Computed values

According to r²SCAN+rVV10, the (11-20) surface of MgSc2MnO6 (R-3) (5.3 Å film) has a valence band maximum below the vacuum level of 6.17 eV.
At the DFT (LDA) level, a neutral Sn vacancy in MgSn2O3 (Pmmn) (24-atom cell, from the pure elements) (remark: doubtful: it includes the strain energy of another functional's geometry) shows a formation energy E_f of 2.41 eV.
At the WC level, beta-cristobalite SiO2 (I-42d) shows a formation energy from the elements of -2.71 eV atom⁻¹. Experiment gives SiO2 (trigonal, P3121) a formation enthalpy of -910.86 kJ/mol, or -3.1468 eV/atom (298 K).
At the rVV10 level, a sheet of TiPt₃TeSe₇ (Cm) (1 ML) shows an energy of cleavage of 0.45 J m⁻².
According to DFT (r2SCAN), Y3Zn2Ga4 (C2/m) has a cell parameter a of 10.63 Å, a b-axis lattice constant of 4.312 Å and a c-axis lattice parameter of 8.361 Å.
At the TM level, the Zn₅MgSe₄Te₂ (101̄0) surface (P31m) (thickness t = 6.2 Å) shows a valence band maximum below the vacuum level of 5.98 eV.
According to DFT-PBEsol, Ga₂InBAs₄ (R3m) has a mean atomic volume of 21.7 Å³/atom.
According to hybrid DFT (HSE06), neutral antisite Pt on the Cu sublattice in L13 CuPt₃ (supercell of 32 atoms, under copper-rich conditions) (remark: doubtful: it includes the strain energy of another functional's geometry) has a formation energy E_f of 1.18 eV.
According to DFT-PBEsol, TlBiF₆ (R3̄) (remark: doubtful: it relaxed to a cell whose proportions differ from the given one's by over 8%) has a calculated largest spacing between adjacent energy levels near the Fermi level of 2.352 eV and a calculated E_gap (HOMO-LUMO) of 2.352 eV.
At the optB88-vdW level, a neutral Ga vacancy in Ga₂RhSr₆ (P31m) (27 atoms per supercell, pure elements as reference) (remark: doubtful: it includes the strain energy of another functional's geometry) shows a formation energy E_f of 1.29 eV.
At the hybrid DFT (HSE06) level, Sn replacing Bi in BiMnNa (P4/nmm) (1 out of 8) (remark: doubtful) shows a total spin magnetic moment of the cell of 0.500 μB and a largest on-site spin moment of 4.311 μB.
At the PET-OMat-S (machine-learned potential) level, Ni substituting for Pt in Ta5VPt2 (P-4m2) (1 in 8) shows an energy of substitution of 1.45 eV.
According to r²SCAN+D4, C replacing As (next to 2 B) in GaIn₂BAs₄ (Pmm2) (1 out of 16) has an energy of substitution of 1.74 eV.
At the DFT (r2SCAN) level, the SnPb₃Se₂Te₂ (010) surface (Cm) (thickness t = 11.0 Å) shows a surface formation energy of 0.34 J m⁻².
According to DFT (r2SCAN), HgC₄N₂H₄Br₂ (C2/m) has a calculated E_g^dir of 2.639 eV.
At the PBEsol+DMFT level, Cu₄Ni₃ (C2/m) shows a largest persistent d-electron local moment in the paramagnet of 0.343 μB, a largest unscreened (instantaneous) d-shell local moment of 1.001 μB and a QP mass enhancement of 2.119.
According to OFR2, neutral N in an interstitial position in sudovikovite (platinum(IV) selenide) (27-atom simulation cell) has a DOS near E_F (about ±0.4 eV) of 0.227 states/eV per atom.
According to DFT-PBEsol, IrW (P4/mmm) has a DOS near E_F (about ±0.2 eV) of 0.434 states/eV per atom and a mean Fermi velocity ⟨v_F⟩ of 7.989 10⁵ m/s.
At the DFT-PBEsol level, neutral antisite Pb on the Ba sublattice in RuPbBa₂O₆ (I4/m) (30 atoms per supercell, pure elements as reference) (remark: doubtful) shows a formation energy E_f of 4.00 eV.
According to DFT-PBEsol, neutral antisite Fe on the Zn sublattice in ZnFe₄W (F4̄3m) (24-atom simulation cell) has a DOS near E_F (about ±0.4 eV) of 1.004 states/eV per atom, a near-E_F spin polarization of -17.64 %, a total spin magnetic moment of the cell of 23.08 μB and a largest on-site spin moment of 2.234 μB.
At the hybrid DFT (HSE06) level, the La₃As₂S (010) surface (Immm) (thickness t = 9.0 Å) shows a calculated E_gap of 0.00 eV.
At the DFT-PBEsol level, Be4SO3 (Imma) shows a mean atomic volume of 8.9 Å³/atom.
According to DFT (r2SCAN), Ag₃SrBa₂O₆ (C2/m) has a polycrystalline transverse sound velocity of 2.754 km s⁻¹ and a Debye characteristic temperature from elastic data of 361.5 K.
At the PET-OMat-S (machine-learned potential) level, the SnRhIrLaP (100) surface (P4/nmm) (thickness t = 6.2 Å) shows a surface formation energy of 0.89 J m⁻².
At the SevenNet-0 (machine-learned potential) level, a neutral Ti vacancy in AlRu₄Nb₂Ti (R3̄m) (32 atoms per supercell, pure elements as reference) shows a formation energy E_f of 2.96 eV.
According to r²SCAN+D3(BJ), a neutral P vacancy in Na3MgHP2O8 (P-1) (45-atom cell) has a calculated largest spacing between adjacent energy levels near the Fermi level of 1.879 eV and a calculated E_gap (HOMO-LUMO) of 1.680 eV.
At the DFT-PBEsol level, Sc replacing Ti in W₆Ti (R3̄m) (1 out of 4) shows an energy of substitution of 1.11 eV.
According to DFT (r2SCAN), Pd3Au2AgSn6 (C2/m) has a cell parameter a of 13.40 Å, a b-axis lattice constant of 4.187 Å and a c-axis lattice parameter of 9.183 Å.
According to DD-RSH-CAM, a neutral Te vacancy (site 1 of 4) in MgZn3S2Te2 (P3m1) (48-atom cell) has a calculated largest spacing between adjacent energy levels near the Fermi level of 1.274 eV and a calculated E_gap (HOMO-LUMO) of 1.274 eV.
At the DFT (r2SCAN) level, the SnGaBa₂As (100) surface (P2₁/m) (thickness t = 22.6 Å) shows a surface formation energy of 0.32 J m⁻².
According to hybrid DFT (HSE06), neutral H in an interstitial position in Y₄N₂STe₂ (C2/m) (27 atoms per supercell, pure elements as reference) (remark: doubtful: it includes the strain energy of another functional's geometry) has a formation energy E_f of 0.36 eV.
At the optPBE-vdW level, the AlCuRhHf (110) surface (F4̄3m) (thickness t = 4.4 Å) (remark: doubtful: it includes the strain energy of another functional's geometry) shows a surface formation energy of 1.69 J m⁻².